First-principles data

PBEsol run on ordered PbSe0.6Te0.4 (space group C2/m, monoclinic), biaxial ε∥ = -0.5%, (001) plane finished: longest Se–neighbour distance in the first coordination sphere = 3.100 Å, strain component in the direction normal to (001) = 0.389 %
AM05 run on AuCu7In4 (space group P-3m1) finished: calculated VBM–CBM gap = 0.00 eV
r²SCAN run on Pb2ZrHfO6 (space group Pmm2, orthorhombic), biaxial ε∥ = -2%, (001) plane finished: longest Zr–neighbour distance in the first coordination sphere = 2.369 Å, strain component in the direction normal to (001) = 2.624 %
WC run on CoNiAu2Sn4 (space group C2/m, monoclinic), biaxial ε∥ = -4.5%, (001) plane finished: average volume per atom = 18.8 Å^3/atom